First-principles data

formula; system; functional; mean length of the As atom's bonds to the host (in the top atomic layer) [Å]; mean length of the As atom's bonds to the host (in the second atomic layer) [Å]; mean length of the As atom's bonds to the host (in the third atomic layer) [Å]; mean length of the As atom's bonds to the host (in the fourth atomic layer) [Å]; mean length of the As atom's bonds to the host (in the fifth atomic layer) [Å]
clean AlN(11-20) surface; neutral As atom on N's site, lateral cell size 1.07 nm²; r2SCAN+rVV10; 2.43; 2.44; 2.41; 2.40; 2.40